Computed values

r2SCAN+rVV10 predicts that orthorhombic NaBa3SiSb (Pmn2_1) has a density ρ of 4.42 g/cm³, a formation energy with respect to competing phases of 30 meV/atom and a cohesive energy Ec of 3.32 eV/atom.
a learned potential, at 300 K with vibrations, on a structure that the potential relaxed and DFT didn't gives cubic LiZr2S4 (lithium zirconium sulfide) (Fd-3m) a V(300 K) from an ML potential including phonons of 20.92 Å3/atom.
PBEsol predicts that tetragonal RhVSe4 (rhodium vanadium selenide) (P-42m) has a density ρ of 5.12 g/cm³ and a density of states at the Fermi level of 0.68 per eV per atom.
r2SCAN+rVV10 predicts that Ca(SCN)Cl (Pnma) has a minimum optical vibrational frequency of 64 cm⁻¹, an ω_max(Γ) with LO–TO splitting of 2148 cm⁻¹, a summed width of the hyperbolic frequency windows of 120 cm⁻¹ and a lowest IR-active phonon frequency of 149 cm⁻¹.